Simulation summary

MgBa₂ [I4/mcm], neutral Mg vacancy, 24-atom supercell | PBEsol | density of states within about 0.4 eV of the Fermi energy: 1.548 states/eV per atom